DFT results

gas-phase reaction SnF4(NCMe) → SnF4 + MeCN, NCMe: acetonitrile; ωB97M-V//PBE0-D3(BJ) in PySCF (remark: not checked against measurements); bond dissociation enthalpy at 298 K: 71.8 kJ/mol
gas-phase reaction Sn(hfac)2 → Sn(hfac) + hfac, hfac: hexafluoroacetylacetonato; PBE0-D3(BJ) (remark: not checked against measurements); bond dissociation enthalpy at 298 K: 357.1 kJ/mol; reaction entropy at 298 K and 1 bar: 210 J/(mol K)
gas-phase reaction SbCl2 → SbCl + Cl; ωB97M-V//PBE0-D3(BJ); bond dissociation enthalpy at 298 K: 316.4 kJ/mol; Gibbs energy of reaction at 298 K and 1 bar: 285 kJ/mol; Gibbs energy of reaction at 500 K and 1 bar: 263 kJ/mol; Gibbs energy of reaction at 700 K and 1 bar: 240 kJ/mol
gas-phase reaction Se(OEt)2 → Se(OEt) + OEt; PBE0-D3(BJ) (remark: not checked against measurements); bond dissociation enthalpy at 298 K: 224.8 kJ/mol; reaction entropy at 298 K and 1 bar: 195 J/(mol K)
gas-phase reaction Mo(EtCp)2H2 → Mo(EtCp)H2 + EtCp; ωB97M(2)//PBE0-D3(BJ) (remark: not checked against measurements; far from the other functionals; a ground state's spin is unsure); bond dissociation enthalpy at 298 K: 542.6 kJ/mol
gas-phase reaction SiMe3(OSiH3) → SiMe3 + OSiH3; ωB97M-V//PBE0-D3(BJ) (remark: not checked against measurements); bond dissociation enthalpy at 298 K: 572.3 kJ/mol; Gibbs energy of reaction at 298 K and 1 bar: 524 kJ/mol; Gibbs energy of reaction at 500 K and 1 bar: 488 kJ/mol; Gibbs energy of reaction at 700 K and 1 bar: 453 kJ/mol
gas-phase reaction SiCl3(NHiPr) → SiCl3 + NHiPr; PBE0-D3(BJ) (remark: not checked against measurements); bond dissociation enthalpy at 298 K: 419.6 kJ/mol; reaction entropy at 298 K and 1 bar: 190 J/(mol K)
gas-phase reaction Cu(hfac) → Cu + hfac, hfac: hexafluoroacetylacetonato; ωB97M-V//PBE0-D3(BJ) in PySCF (remark: not checked against measurements); bond dissociation enthalpy at 298 K: 369.4 kJ/mol
gas-phase reaction ZnCl2(CO) → ZnCl2 + CO; ωB97M-V//PBE0-D3(BJ) (remark: not checked against measurements); bond dissociation enthalpy at 298 K: 13.6 kJ/mol; Gibbs energy of reaction at 298 K and 1 bar: -16 kJ/mol; Gibbs energy of reaction at 500 K and 1 bar: -38 kJ/mol; Gibbs energy of reaction at 700 K and 1 bar: -59 kJ/mol
gas-phase reaction AlMe2(SiH3) → AlMe2 + SiH3; PBE0-D3(BJ) (remark: not checked against measurements); bond dissociation enthalpy at 298 K: 284.2 kJ/mol; reaction entropy at 298 K and 1 bar: 131 J/(mol K)
the gas-phase reaction WCl2 → WCl + Cl; CCSD(T)//PBE0-D3(BJ) (remark: a ground state's spin is unsure); bond dissociation enthalpy at 298 K: 433.4 kJ/mol
gas-phase reaction Fe(dmap)3 → Fe(dmap)2 + dmap, dmap: 1-dimethylamino-2-propoxo; ωB97M(2)//PBE0-D3(BJ) (remark: not checked against measurements; a ground state's spin is unsure); bond dissociation enthalpy at 298 K: 265.3 kJ/mol
gas-phase reaction Ca(triaz)2 → Ca(triaz) + triaz, triaz: 1,3-diisopropyltriazenido; ωB97M-V//PBE0-D3(BJ) (remark: not checked against measurements); bond dissociation enthalpy at 298 K: 432.5 kJ/mol; Gibbs energy of reaction at 298 K and 1 bar: 373 kJ/mol; Gibbs energy of reaction at 500 K and 1 bar: 330 kJ/mol; Gibbs energy of reaction at 700 K and 1 bar: 286 kJ/mol
gas-phase reaction ScCp2Me → ScCp2 + Me; ωB97M(2)//PBE0-D3(BJ) (remark: not checked against measurements); bond dissociation enthalpy at 298 K: 267.8 kJ/mol
gas-phase reaction SiEt3 → SiEt2 + Et; CCSD(T)//PBE0-D3(BJ); bond dissociation enthalpy at 298 K: 245.3 kJ/mol
gas-phase reaction SiBr(NMe2)3 → Si(NMe2)3 + Br; ωB97M(2)//PBE0-D3(BJ); bond dissociation enthalpy at 298 K: 429.0 kJ/mol
the gas-phase reaction AsH2(CF3) → AsH2 + CF3; ωB97M(2)//PBE0-D3(BJ); bond dissociation enthalpy at 298 K: 271.0 kJ/mol
gas-phase reaction RuCpMe(CO)2 → RuCpMe(CO) + CO; ωB97M-V//PBE0-D3(BJ) (remark: this method missed its lab check); bond dissociation enthalpy at 298 K: 193.3 kJ/mol; Gibbs energy of reaction at 298 K and 1 bar: 143 kJ/mol; Gibbs energy of reaction at 500 K and 1 bar: 109 kJ/mol; Gibbs energy of reaction at 700 K and 1 bar: 75 kJ/mol
gas-phase reaction Mn(iPrCp)2 → Mn(iPrCp) + iPrCp; r2SCAN-D4//PBE0-D3(BJ) (remark: not checked against measurements; the functionals disagree widely; a ground state's spin is unsure); bond dissociation enthalpy at 298 K: 294.3 kJ/mol
gas-phase reaction Cu(dmp) → Cu + dmp, dmp: 3-dimethylaminopropyl; ωB97M(2)//PBE0-D3(BJ) (remark: not checked against measurements); bond dissociation enthalpy at 298 K: 266.5 kJ/mol
the gas-phase reaction TiH2 → TiH + H; CCSD(T)//PBE0-D3(BJ) (remark: not checked against measurements; a large T1 diagnostic); bond dissociation enthalpy at 298 K: 277.0 kJ/mol
gas-phase reaction Ge(iPr-fmd)2 → Ge(iPr-fmd) + iPr-fmd, iPr-fmd: N,N'-diisopropylformamidinato; PBE0-D3(BJ) (remark: not checked against measurements); bond dissociation enthalpy at 298 K: 288.1 kJ/mol; reaction entropy at 298 K and 1 bar: 228 J/(mol K)
gas-phase reaction NbCl4(NMe2) → NbCl4 + NMe2; r2SCAN-D4//PBE0-D3(BJ) (remark: not checked against measurements); bond dissociation enthalpy at 298 K: 239.8 kJ/mol
gas-phase reaction NbF4(NiPr2) → NbF4 + NiPr2; r2SCAN-D4//PBE0-D3(BJ) (remark: not checked against measurements); bond dissociation enthalpy at 298 K: 299.5 kJ/mol
gas-phase reaction POCl3 → POCl2 + Cl; r2SCAN-D4//PBE0-D3(BJ); bond dissociation enthalpy at 298 K: 348.4 kJ/mol
gas-phase reaction Co(CO)2(NO)(NCMe) → Co(CO)(NO)(NCMe) + CO, NCMe: acetonitrile; ωB97M-V//PBE0-D3(BJ) (remark: this method missed its lab check; the functionals disagree widely; spin-contaminated); bond dissociation enthalpy at 298 K: 101.5 kJ/mol; Gibbs energy of reaction at 298 K and 1 bar: 52 kJ/mol; Gibbs energy of reaction at 500 K and 1 bar: 17 kJ/mol; Gibbs energy of reaction at 700 K and 1 bar: -17 kJ/mol
the gas-phase reaction Si(SiH3)F3 → Si(SiH3)F2 + F; ωB97M(2)//PBE0-D3(BJ); bond dissociation enthalpy at 298 K: 661.5 kJ/mol
the gas-phase reaction SiH3(OMe) → SiH3 + OMe; ωB97M(2)//PBE0-D3(BJ) (remark: not checked against measurements); bond dissociation enthalpy at 298 K: 461.2 kJ/mol
the gas-phase reaction Ge(allyl)Me3 → GeMe3 + allyl; CCSD(T)//PBE0-D3(BJ) (remark: not checked against measurements; the program warned about an electronic state); bond dissociation enthalpy at 298 K: 280.3 kJ/mol
gas-phase reaction SnH2(OH2) → SnH2 + H2O; ωB97M-V//PBE0-D3(BJ) (remark: not checked against measurements); bond dissociation enthalpy at 298 K: 49.8 kJ/mol; Gibbs energy of reaction at 298 K and 1 bar: 16 kJ/mol; Gibbs energy of reaction at 500 K and 1 bar: -8 kJ/mol; Gibbs energy of reaction at 700 K and 1 bar: -31 kJ/mol
the gas-phase reaction Hf(NMe2)3(SH) → Hf(NMe2)3 + SH; PBE0-D3(BJ) (remark: not checked against measurements); bond dissociation enthalpy at 298 K: 416.1 kJ/mol; reaction entropy at 298 K and 1 bar: 144 J/(mol K)
gas-phase reaction GaF(OH)2 → GaF(OH) + OH; PBE0-D3(BJ) (remark: not checked against measurements); bond dissociation enthalpy at 298 K: 404.5 kJ/mol; reaction entropy at 298 K and 1 bar: 161 J/(mol K)